Calculated properties

the second transition state in the aqueous cleavage of the Si-N bond of Si(OPO(OH)2)(OH)2-NHSiH3 (a cluster model of nitride in phosphoric acid) by HO2⁻ (keeping its O-O bond), 3 further explicit waters, etchant at 1 mol/L, associative path; at this point: Si-N breaks by ωB97M-V/SMD//B3LYP-D4 → Si-N Wiberg bond order (bond to the leaving group) 0.15, intrinsic atomic orbital charge on the central Si 1.90 e, intrinsic atomic orbital charge on the leaving N -0.99 e
third transition state in the aqueous cleavage of the Si-N bond of Si(NH2)F2-NHSiH3 (a cluster model of silicon nitride) by HF with H3PO4, 3 further explicit waters, etchant at 1 mol/L, its parts already together, associative path; at this point: 2 H transfers by ωB97M-V/SMD//B3LYP-D4 → Si-N Wiberg bond order (bond to the leaving group) 0.58, intrinsic atomic orbital charge on the central Si 1.89 e, intrinsic atomic orbital charge on the leaving N -1.12 e
second Si–N cleavage intermediate of Si(NH2)3-NH2 (SiN_x cluster model) in water with OH⁻ as the attacking species, 6 further explicit waters, etchant at 1 mol/L, associative path; at this point: adduct by ωB97M-V/SMD//B3LYP-D4 → Si-N Wiberg bond order (bond to the leaving group) 0.62, intrinsic atomic orbital charge on the central Si 1.71 e, intrinsic atomic orbital charge on the leaving N -0.98 e, Si-O Wiberg bond order (new bond) 0.70
earliest transition state on the aqueous acid-hydrolysis path with H3O⁺ for the Si-N bond of the silicon nitride cluster Si(NH2)2(OH)-NHSiH3, 4 further explicit waters, etchant at 1 mol/L, associative path; at this point: Si-O forms by ωB97M-V/SMD//B3LYP-D4 → Si-N Wiberg bond order (bond to the leaving group) 0.78, intrinsic atomic orbital charge on the central Si 1.80 e, intrinsic atomic orbital charge on the leaving N -1.20 e, Si-O Wiberg bond order (forming bond) 0.18
third transition state for Si–N bond cleavage by aqueous OH⁻ in the silicon nitride cluster model Si(OH)3-NHSiH3, 2 further explicit waters, etchant at 1 mol/L, associative path; at this point: Si-N breaks and H transfer by ωB97M-V/SMD//B3LYP-D4 → Si-N Wiberg bond order (bond to the leaving group) 0.29, intrinsic atomic orbital charge on the central Si 1.83 e, intrinsic atomic orbital charge on the leaving N -0.95 e
intermediate in the aqueous cleavage of the Si-N bond of Si(OSi(OH)3)(OH)2-NHSiH3 (a cluster model of nitride with silica on it) by H2PO4⁻, 3 further explicit waters, etchant at 1 mol/L, associative path; at this point: adduct by ωB97M-V/SMD//B3LYP-D4 → Si-N Wiberg bond order (bond to the leaving group) 0.40, intrinsic atomic orbital charge on the central Si 1.85 e, intrinsic atomic orbital charge on the leaving N -0.94 e
second saddle point along the path for aqueous-phase Si–N cleavage by OH⁻ in a Si(NH2)2(OH)–NHSiH3 cluster representing silicon nitride, 4 further explicit waters, etchant at 1 mol/L, associative path; at this point: H transfer by ωB97M-V/SMD//B3LYP-D4 → Si-N Wiberg bond order (bond to the leaving group) 0.74, intrinsic atomic orbital charge on the central Si 1.75 e, intrinsic atomic orbital charge on the leaving N -1.18 e
the second intermediate in the aqueous cleavage of the Si-N bond of Si(OH)3-NHSi(OH)3 (a cluster model of silicon nitride) by water (helped by NH3), 3 further explicit waters, etchant at 1 mol/L, associative path; at this point: adduct by ωB97M-V/SMD//B3LYP-D4 → Si-N Wiberg bond order (bond to the leaving group) 0.38, intrinsic atomic orbital charge on the central Si 1.86 e, intrinsic atomic orbital charge on the leaving N -0.97 e
fourth intermediate in the aqueous cleavage of the Si-N bond of SiF3-N(SiH3)2 (a cluster model of silicon nitride) by acetic acid, 3 further explicit waters, etchant at 1 mol/L, associative path; at this point: adduct by ωB97M-V/SMD//B3LYP-D4 → Si-N Wiberg bond order (bond to the leaving group) 0.45, intrinsic atomic orbital charge on the central Si 1.92 e, intrinsic atomic orbital charge on the leaving N -1.08 e
third transition state of H3PO4 attack on the silicon nitride model cluster Si(NH2)2(OH)-NHSiH3 in aqueous solution (Si–N cleavage pathway), 3 further explicit waters, etchant at 1 mol/L, associative path; at this point: Si-O forms by ωB97M-V/SMD//B3LYP-D4 → Si-N Wiberg bond order (bond to the leaving group) 0.68, intrinsic atomic orbital charge on the central Si 1.75 e, intrinsic atomic orbital charge on the leaving N -1.18 e, Si-O Wiberg bond order (forming bond) 0.23
fourth transition state in the aqueous cleavage of the Si-N bond of Si(NH2)2(OH)-NHSiH3 (a cluster model of silicon nitride) by HF with acetic acid, 3 further explicit waters, etchant at 1 mol/L, its parts already together, associative path; at this point: H transfer by ωB97M-V/SMD//B3LYP-D4 → Si-N Wiberg bond order (bond to the leaving group) 0.66, intrinsic atomic orbital charge on the central Si 1.80 e, intrinsic atomic orbital charge on the leaving N -1.19 e
first TS of Si-N bond scission by HF in aqueous solution (Si(NH2)2(OH)-NHSiH3 cluster model of silicon nitride), 6 further explicit waters, etchant at 1 mol/L, associative path; at this point: Si-O forms by ωB97M-V/SMD//B3LYP-D4 → Si-N Wiberg bond order (bond to the leaving group) 0.75, intrinsic atomic orbital charge on the central Si 1.78 e, intrinsic atomic orbital charge on the leaving N -1.20 e, Si-O Wiberg bond order (forming bond) 0.19
second intermediate in the aqueous cleavage of the Si-N bond of Si(OSiH3)2(NH2)-NHSiH3 (a cluster model of silicon oxynitride) by HF with H3PO4, 3 further explicit waters, etchant at 1 mol/L, its parts already together, associative path; at this point: adduct by ωB97M-V/SMD//B3LYP-D4 → Si-N Wiberg bond order (bond to the leaving group) 0.44, intrinsic atomic orbital charge on the central Si 1.85 e, intrinsic atomic orbital charge on the leaving N -0.93 e
transition state 1 of the Si(NHSiH3)F2-NHSiH3 + H2F3⁻ reaction in water (Si-N cleavage, silicon nitride cluster model), 3 further explicit waters, etchant at 1 mol/L, associative path; at this point: Si-F forms and H transfer by ωB97M-V/SMD//B3LYP-D4 → Si-N Wiberg bond order (bond to the leaving group) 0.79, intrinsic atomic orbital charge on the central Si 1.95 e, intrinsic atomic orbital charge on the leaving N -1.19 e, Si-F Wiberg bond order (forming bond) 0.06
silicon nitride cluster Si(OH)F2-NHSiH3, first transition state of aqueous Si-N bond cleavage by HF2⁻ with NH4⁺, 3 further explicit waters, etchant at 1 mol/L, its parts already together, associative path; at this point: Si-F forms by ωB97M-V/SMD//B3LYP-D4 → Si-N Wiberg bond order (bond to the leaving group) 0.81, intrinsic atomic orbital charge on the central Si 1.97 e, intrinsic atomic orbital charge on the leaving N -1.20 e, Si-F Wiberg bond order (forming bond) 0.17